DFT results

| crystal | case | functional | remark | energy of the initial state relative to the neutral site alone and NH3 in the gas [eV] | energy of the final state relative to the neutral site alone and NH3 in the gas [eV] |
|---|---|---|---|---|---|
| near-interfacial oxygen vacancy in the Si<sub>4</sub>O<sub>5</sub>N<sub>2</sub>/Si(001) system | 0.3 Å into the amorphous Si4O5N2 from interface 1, total charge 0, reaction: Si-Si + NH3 → Si-NH2 + H-Si | r²SCAN | one path at one site in one model; an end point may not be fully relaxed; not checked against measurements | -0.21 | -0.91 |
| regular zinc-oxygen bond near the interface of amorphous SiO<sub>2</sub> on amorphous InGaZnO<sub>4</sub> | 0.6 Å into the amorphous SiO2 from interface 1, total charge 0, reaction: among the atoms of Zn-O + NH3, a step that breaks In-O, In-O, Zn-O, Zn-O, Zn-O, Si-N and N-H and forms In-O, Zn-N, Zn-O, Zn-N and O-H | RPBE | one path at one site in one model; may include a change elsewhere in the stack; not checked against measurements | -0.08 | 2.64 |